## antipolar orthorhombic (Pbca) ZrO2 with Al on 6.25% of the cation sites and Cl on 3.12% of the anion sites, stress-free, one quasi-random Zr30Al2O62Cl2 cell
r²SCAN+rVV10 results
remark: not checked against measurements
energy relative to the polar orthorhombic Pca2_1 phase: 6.7 meV per formula unit

## amorphous In-Zn oxide (In:Zn = 1:3), Zn atom (bonded to 4 O; 3.88 Å from the defect) at an O vacancy with one H 3.0 Å away (charge -1; as H on metal; the missing O was bonded to 1 In and 3 Zn; the metals nearest to the vacant site are Zn at 1.4 Å, Zn at 1.5 Å, In at 2.1 Å, Zn at 2.5 Å and Zn at 3.2 Å)
r2SCAN results
remark: such values missed their lab check; a learned potential made the glass; it may ionize in a larger cell; metals trap two of the electrons, and in HSE06 such forms are almost never as stable as charge +1
⁶⁷Zn NMR quadrupolar coupling parameter C_Q: 20.9 MHz
EFG tensor asymmetry: 0.73

## clean NiAl(110) surface after uptake of 8.7 N atoms/nm², surface unit cell of 0.92 nm²
r²SCAN+rVV10 results
remark: a rebuilt layer, which a real surface needn't reach; this method missed its lab check on level shifts
work function: 4.01 eV
Δφ vs. the unmodified surface: -0.86 eV

## α-Al2O3(1-102) fluorinated to 8.2 terminal F and 8.2 bridging F per nm², etch step *AlF + *O + HF(g) + HF(g) → *AlF-F + *O-H + HF(g), where F is shared with Al (HF splitting its H-F bond over AlF and O, with a second HF as the proton's relay), at a site with one Al that starts bonded to O at 1.83, O at 1.85, O at 1.88, O at 1.94, O at 2.00 and F at 1.93 Å, 1.22 nm² cell
HSE06-D3(BJ)//r²SCAN+rVV10 results
remark: the saddle covers only a later part of the step; the surface is metastable, as it has a lower form
computed energy gap Eg of the thin slab with its surface states at the transition state: 6.82 eV

## MoN (Pnma, no. 62), helium in an interstitial position (He_i), He at its preferred site, with 4 N and 3 Mo in its coordination shell
r2SCAN results
lowest of the three local vibrational mode energies of He (host atoms fixed): 96 meV
intermediate ħω of the three localized He modes in a rigid host lattice: 108 meV
energy of the highest of the three local vibrational modes of He in a frozen host lattice: 114 meV

## Ge(110), with one F on each top Ge atom, etch step Br2(g) → Br (on a further Ge) + Br (on the site's own Ge), with the surface's Ge-F and Ge-Ge parted, and Ge-F formed (the first reaction of Br2 near the Ge-Ge back bond of (*Ge)GeF3; once the site has reacted with 2 F2), 1.36 nm² cell
r²SCAN+rVV10 results
r‡(Br-Br), bond cleaved in the reaction: 2.54 Å

## bilayer of MoSiGeN4 (N-Si-N-Mo-N-Ge-N from the bottom) in AbBcBbA BcCaCcB stacking, stacking sequence read from the bottom up, capital letters denote anions
rev-vdW-DF2 with spin-orbit coupling results
remark: not checked against measurements
computed energy gap: 0.92 eV

## SiO2(101) (α-cristobalite, single SiOH: 4.9 nm⁻²), C atom (bonded to H, 2 C and Y; one of 12 alike) of intact adsorbed Y(MeCp)3, surface concentration Γ = 0.61 nm⁻²
HSE06 ΔSCF on r²SCAN+rVV10 geometries results
remark: not checked against measurements
core-level C 1s binding-energy shift (relative to C bonded to H, 2 C and Y in gaseous Y(MeCp)3, a mean over 12 such atoms): -0.44 eV

## a-InGaZnO (In:Ga:Zn = 2:3:1), O atom (neighbours Ga at 1.85 Å (which has 4 O), In at 2.09 Å (5 O), In at 2.14 Å (4 O); 2.57 Å from the defect) at an O vacancy (charge +2; the missing O was bonded to 3 In; nearest metals In at 2.2 Å, In at 2.4 Å, In at 2.7 Å, Ga at 2.8 Å and Zn at 3.3 Å)
LAK ΔSCF on r²SCAN geometries results
remark: not checked against measurements; a learned potential made the glass; without the cell's charged background, about 0.2 eV higher per unit of positive charge
O 1s core-level shift (CLS) from the mean O binding energy in the pristine film: 0.38 eV

## baddeleyite (ZrO2), aluminum–aluminum defect pair (Al_Zr–Al_Zr), ground-state structure at each charge state q
DD-r²SCAN results
remark: its two charges lie on unlike sites or axes; not checked against measurements
charge-state transition level (0/−2) referenced to the VBM: 2.15 eV
pressure derivative of the (0/-2) level position above the valence-band maximum: 17 meV/GPa
pressure coefficient of EC − ε(0/-2): -15 meV/GPa

## Al2Pt (Fm-3m, no. 225), fluorite structure, [100] tension at a constant hydrostatic pressure of 4 GPa, other stress components relaxed, stress and strain relative to the hydrostatic state
r2SCAN results
frequency of the softest non-translational phonon mode in a small supercell under 7.5% tensile strain (negative values denote imaginary modes): 1.41 THz

## tellurium-doped Si3Ge (P-4m2) containing 3.8×10²⁰ cm⁻³ of substitutional Te_Ge (3.12% of that sublattice), ordered-alloy model without spin-orbit coupling, periodic arrangement of neutral dopant atoms, undoped bulk r2SCAN cell dimensions
r2SCAN results
remark: not checked against measurements; the sampled k-points may miss some valleys
height of the Fermi level above the conduction band bottom in the undoped crystal with the same free-electron density and a uniform neutralising background: 0.398 eV

## amorphous In-Ga-Zn oxide (In:Ga:Zn = 1:4:1), 12 Zn atoms, defect-free, quenched sample 7
r2SCAN results
remark: such values missed their lab check; a learned potential made the glass
average magnitude of the ⁶⁷Zn quadrupole coupling constant C_Q over all Zn atoms: 23.6 MHz
⁶⁷Zn QCC C_Q (mean magnitude over the 7 atoms with oxygen coordination number 4): 28.2 MHz
⁶⁷Zn QCC C_Q (mean magnitude over the 5 atoms with oxygen coordination number 5): 17.0 MHz

## gaseous Ni(dmap)2, name: bis(1-dimethylamino-2-propoxo)nickel
binary-encounter-Bethe (BEB) theory on G0W0 levels//ωB97X-D3(BJ) results
remark: not checked against measurements
electron-impact total ionization cross section (TICS) at 8 eV: 0.127 Å²
electron-impact total ionization cross section (TICS) at 10 eV: 0.955 Å²
electron-impact total ionization cross section (TICS) at 12 eV: 2.33 Å²
electron-impact total ionization cross section (TICS) at 15 eV: 6.14 Å²
electron-impact total ionization cross section (TICS) at 20 eV: 14.8 Å²
electron-impact total ionization cross section (TICS) at 30 eV: 27.9 Å²

## NbN (Fm-3m), under a constant hydrostatic tension of 2 GPa, in shear on (110) along [1-10], other stresses relaxed, stress and strain counted from the hydrostatic state
r2SCAN results
remark: in r2SCAN the structure is unstable, or nearly so, even before it's strained
minimum Nb–N distance at maximum stress among atoms that are neighbors in the unstrained crystal: 2.1 Å
length of the longest original Nb–N bond at the stress maximum: 2.47 Å

## wurtzite AlN, rhenium dopant on an aluminum site (Re_Al), charge +3, spin 1/2, about Cs symmetry, nucleus: Al with 4 N at 1.84 to 1.98 Å, 3.22 Å from the atom with the most spin, mean of 2 alike
PBEsol on HSE06 geometries results
quadrupole coupling constant CQ(²⁷Al): 11.0 MHz
spin-up minus spin-down electron count in the atom's Voronoi cell: 0.011 electrons

## Mo(110)/m-HfO2(010)/Mo(110) (+5.6 O/nm²), Mo atom (bonded to 1 H at 1.81 Å and 10 Mo at 2.61 to 3.28 Å; bonded to the added H; in the electrode's outer plane) at interstitial H (1.6 Å into the monoclinic HfO2(010) from the electrode's outer plane) in a stack
r²SCAN ΔSCF results
remark: atoms' shifts narrowly missed their lab check; one small model of the interface
XPS binding-energy shift of Mo 3d from the same atom's defect-free value: 0.08 eV

## an antiparallel bilayer of H-WTe2 on PtS2 in AbC BaB stacking, sites lettered from the bottom, anions in capitals, strained to a common lattice
HSE06 on r²SCAN+rVV10 geometries results
remark: not checked against measurements
VBM energy at K with the top-side vacuum level set to zero: -4.988 eV
contribution of layer 1 from the bottom to the valence band maximum: 1 %
contribution of layer 2 from the bottom to the valence band maximum: 99 %
EC − E_vac (vacuum above, CBM at k = Γ + 0.46(M − Γ)): -4.221 eV
proportion of the conduction-band-edge state localised in layer 1 from the bottom: 94 %
proportion of the conduction-band-edge state localised in layer 2 from the bottom: 6 %

## pristine RuAl(110), ordered monolayer of the phosphonic acid C7H9O3P (R-PO(OH)2 → RPO3H* + ½ H2, R = benzyl)
r²SCAN+rVV10 on rev-vdW-DF2 geometries results
remark: this kind of calculation missed its lab check; r2SCAN+rVV10's magnetism here may be an artefact
surface coverage giving the lowest energy per molecule, out of 3.19 and 3.99: 3.19 molecules/nm²

## InF2I + HI → InFI2 + HF (gas-phase protonolysis)
r²SCAN-D4//ωB97X-D3(BJ) results
enthalpy change of the reaction at 298 K: -80.6 kJ mol⁻¹

## TiN(111), with a full layer of O in the places of the next N, and H on one O in three, band of the antisymmetric Ti-O stretch of O bonded to Mo and three Ti (one mode per cell) at the reacting site after the step O-H* + MoO2Cl2 → O-MoO2Cl* + HCl, 0.9 nm² cell
rev-vdW-DF2 results
remark: not checked against measurements; an idealized termination; the product may have lower forms
IR intensity per cell with the field normal to the surface: 1.1 km/mol

## isolated Al adatom on Pd(111) at an A step (square microfacet)
transition-state theory on RPBE with PBEsol's prefactor results
remark: the same calculation in r2SCAN+rVV10 missed its lab check on barriers; the adatom is metastable, as it's lower once it enters or rearranges the surface; the slab's magnetism may be an artefact
terrace hopping rate per path at 25 °C: 1.3e+10 s⁻¹
terrace hopping rate per path at 100 °C: 4.2e+10 s⁻¹
terrace hopping rate per path at 250 °C: 1.6e+11 s⁻¹

## hydrogen-terminated 4H-SiC(11-20) surface, reaction CH4(g) + H* → CH3* + H2(g) (exchange with a surface group; the two bonds swap partners) at a surface Si atom, 1.07 nm² surface cell
transition-state theory on r²SCAN+rVV10 results
remark: not checked against measurements
log10 of the reaction rate per free site (s⁻¹) from the gas phase at 1 Torr and 1100 °C: -8.3
log10 of the reaction rate per free site (s⁻¹) from the gas phase at 1 Torr and 1350 °C: -6.3
log10 of the reaction rate per free site (s⁻¹) from the gas phase at 1 Torr and 1600 °C: -4.8

## Sn–O bond cleavage in Sn(OH)-OSnOH (a cluster model of SnO) by HCl in aqueous solution, 3 extra explicit H2O, [preassociated etchant] = 1 M, via initial coordination of the entering group to the metal
r²SCAN-D4/SMD//B3LYP-D4 results
remark: this method missed its lab check; the change with temperature is unreliable; rough, as its top isn't a saddle; the metal has fewer neighbors than in many solids, so may react far more easily than its film; the metal may hold too few waters; ωB97M-V's barriers on metals are below measured ones; forms with a further bridge, which can be much lower, were left out
per-bond log10 TST rate (rate in s⁻¹) for 1 M preassociated etchant at T = 80 °C: 9.7

## I elimination from adsorbed SiH2I2 to adsorbed SiH2I on Si-terminated NiSi2(111) already carrying 6.1 I/nm², 1.15 nm² surface supercell
RPBE//rev-vdW-DF2 results
remark: it binds differently on the clean surface
ΔΔE_TS (covered − clean, each vs. gas phase): 1.21 eV

## gaseous Al(NEt2)3, name: tris(diethylamido)aluminium
binary-encounter-Bethe (BEB) theory on G0W0 levels//ωB97X-D3(BJ) results
remark: not checked against measurements
electron-impact ionisation rate coefficient for Maxwellian electrons at kT = 2 eV: 1.6e-15 m³/s
electron-impact ionisation rate coefficient for Maxwellian electrons at kT = 3 eV: 1.1e-14 m³/s
electron-impact ionisation rate coefficient for Maxwellian electrons at kT = 5 eV: 6.6e-14 m³/s
electron-impact ionisation rate coefficient for Maxwellian electrons at kT = 10 eV: 3.3e-13 m³/s

## alpha-GaN, tin–iron defect pair (Sn_Ga–Fe_Ga), charge 0, spin 2, about Cs symmetry, nucleus: Ga with 4 N at 1.91 to 1.96 Å, 3.13 Å from the atom with the most spin, mean of 2 alike
HSE06 results
remark: the isotropic part lacks core polarization
gallium-69 contact hyperfine constant: 10.3 MHz
Ga-69 dipolar hyperfine constant A_dip (A∥ = A_iso + 2A_dip): 0.70 MHz

## (111) facet of BaF2, reaction Ba* + 2 F* + HCOOH(g) → Ba vacancy + BaF(HCOO)(g) + HF(g) at a top Ba atom (originally bonded to 7 F), surface unit cell of 1.48 nm²
rev-vdW-DF2//r²SCAN+rVV10 results
remark: r2SCAN+rVV10 missed its lab check on which materials etch
overall reaction energy per atom removed: 5.29 eV

## Ni substituting for Si at the coincidence interface of C54 TiSi2(001) with two sheets of graphene, 0.59 nm² of interface per solute atom, supercell of 1:4 surface unit cells, rotated 0.1°, graphene strain -2.8% and -3.4%, cell setting with a shortest and c longest
r²SCAN+rVV10 results
remark: the same calculation in r2SCAN missed its lab check; an idealized interface, with no sites tried inside the graphene; the fracture surfaces are metastable
change in Griffith work of interfacial separation per solute atom (Rice-Wang, negative if embrittling), solute on the TiSi2 fracture surface: -0.02 eV
change in work of separation per unit area, solute on the TiSi2 fracture surface: -0.01 J/m²

## Zn7MgSe8 (F-43m, no. 216), erbium dopant on a magnesium site (Er_Mg), alloy with ordered site occupancies
DD-RSH-CAM results
remark: this method missed its lab check
maximum stable charge state, q_max: 1 e
minimum stable charge state: 0.00 e

## macedonite (TiPbO3), strontium dopant on a lead site (Sr_Pb), Δμi = 0 for all elements, relative to the elemental phases
r²SCAN with HSE06 band edges results
remark: not checked against measurements
defect formation energy with EF halfway between the VBM and CBM: -4.41 eV
energetically most favorable charge state, Fermi level halfway between VBM and CBM: 0.00 e

## N replacing O near the interface of an amorphous Al2O3 layer on amorphous InGa3Zn2O8, site in the amorphous InGa3Zn2O8 film, 1.1 Å off interface 1, bonds to 2 gallium and 1 indium
HISS results
remark: one site in one model; a metastable level in HSE06; the same calculation in HSE06 missed its lab check
(0/-1) charge transition level above the VBM of amorphous InGa3Zn2O8: 2.34 eV